The (001) facet of CoIr2Ni2OsPt3Rh in #99 (slab: large) was studied in learned potential, on a structure that it relaxed and DFT didn't, where its machine-learning force field (MLFF) adsorption energy ΔE_ads of N at a geometry relaxed only with the MLFF equals -0.38 eV, its machine-learning force field (MLFF) adsorption energy ΔE_ads of O at a geometry relaxed only with the MLFF equals 0.28 eV and its adsorption energy of N relative to that of O from a machine-learned potential, on a structure relaxed with that potential rather than DFT equals -0.66 eV.
The (100) surface of MnCo2Ir5 in Amm2 (slab: large) was studied in learned potential, on a structure that it relaxed and DFT didn't, where its machine-learning force field (MLFF) adsorption energy ΔE_ads of N at a geometry relaxed only with the MLFF equals -0.62 eV, its machine-learning force field (MLFF) adsorption energy ΔE_ads of O at a geometry relaxed only with the MLFF equals 0.18 eV and its adsorption energy of N relative to that of O from a machine-learned potential, on a structure relaxed with that potential rather than DFT equals -0.80 eV.